Computed values

[DFT-r2SCAN] AuInS2 in P42/m (remark: doubtful): hole mass (harmonic mean over directions) = 1.153 m_e